r2SCAN+U+rVV10 run on Fe(OH)Br (space group C2/m, No. 12) finished: θ_CW = -11 K
r2SCAN run on CaIrO3-type iron(III) oxide finished: θ_CW = -811 K, magnon bandwidth W = 115 meV; vs observed: Fe2O3 (α, R-3c): Curie-Weiss temperature = -2940 K (from susceptibility well above the Néel temperature)
r2SCAN run on K₃Cu₂Br₂Cl₅ (space group I4/mmm, No. 139) finished: θ_CW = -104 K
r2SCAN run on Ti₃VPd (space group Ima2, No. 46) finished: θ_CW = 21 K
r2SCAN run on Fe₄O₅F₃ (space group P1, No. 1) finished: θ_CW = -988 K
r2SCAN run on K₂NiVS₄ (space group Fddd, No. 70) finished: θ_CW = -0.67 K
r2SCAN run on K₃In₃RhO₈ (space group R-3m, No. 166) finished: θ_CW = 2.4 K
r2SCAN+U run on Ba₂Mn(HPO₄)₂(H₂PO₄)₂ (space group P2₁/c, No. 14) finished: θ_CW = -1.6 K